Simulation summary

## K$_{2}$InBiBr$_{6}$ in #146, Zn$_{\mathrm{In}}$, 1 in 4
PBEsol results
remark: doubtful
substitution energy: 0.92 eV

## cubic Laves phase PuPt$_{2}$, V$_{\mathrm{Pu}}^{×}$, 24-atom cell, Pt-rich
GAM results
remark: doubtful: it includes the strain energy of another functional's geometry
E$_{f}$: 0.36 eV